First-principles data

formula	case	functional	remark	lower end of the Co–Co bond-length range [Å]	longest Co-Co bond distance [Å]	interatomic distance of the Co-Cl bond (substrate to adsorbate) [Å]	interatomic distance of the Co-Mo bond (substrate to adsorbate) [Å]
bare Co(0001)	surface Co atom (bonded to 9 Co, and to Cl and Mo of the adsorbate; 0.1 Å above the adsorbate-free surface's top heavy atom; one of 2 alike) beside intact adsorbed MoOCl4, coverage 1.19 per nm²	r2SCAN+rVV10	at best metastable, as a reacted form is lower	2.43	2.49	2.35	3.15